Calculated properties

According to RPBE//r2SCAN+rVV10, a neutral S atom on N's site in clean GaN(11-20) (1.14 nm² cell) (remark: r2SCAN+rVV10 missed its lab check; may include the trapping of the dopant's carrier) has a segregation energy from the fifth atomic layer to the surface layer (negative if favourable) of -2.37 eV, a ΔE(5→2) for segregation between atomic layers (negative if favourable) of -0.94 eV, a third-atomic-layer segregation energy referenced to the fifth atomic layer (negative if exothermic) of -0.35 eV and a segregation energy to the fourth atomic layer, referenced to the fifth layer (negative if favorable) of -0.06 eV.